Calculated properties

at 800 nm, r²SCAN carried to HSE06's gap by Miller's rule predicts that INO6Zn (No. 143) (wavelength: 800) has a maximum phase-matched effective nonlinear coefficient at 800 nm of 2.32 pm/V, a nonlinear optical figure of merit d²/n³ for phase matching at 800 nm of 0.87 pm²/V², a d_powder at 800 nm of 3.72 pm/V and a largest nonlinear optical coefficient d at 800 nm with all waves polarised in the same direction of 4.79 pm/V.